| Formula | Space group | Functional | Result |
|---|---|---|---|
| gadolinium nickel chloride (Gd₂Ni₂Cl) | #187 | Boltzmann equation in r2SCAN+rVV10 | relative coherence contribution to the lattice thermal conductivity at 300 K (BTE, r2SCAN) 6.66 %; mean relative phonon linewidth at 300 K (BTE, r2SCAN) 4.29 % |
| Al₂Si₂O₇ | #14 | Boltzmann equation in r2SCAN | relative coherence contribution to the lattice thermal conductivity at 300 K (BTE, r2SCAN) 2.73 %; ratio of the largest to the smallest principal lattice thermal conductivity at 300 K calculated with r2SCAN 1.26; minimum over directions of the r2SCAN lattice thermal conductivity (LTC) at 300 K 16.84 W/(m·K); mode-averaged phonon linewidth normalized by frequency at 300 K with the r2SCAN meta-GGA 1.0 %; isotropic average of the lattice thermal conductivity tensor at 300 K (Boltzmann transport, r2SCAN meta-GGA) 18.98 W/(m·K) |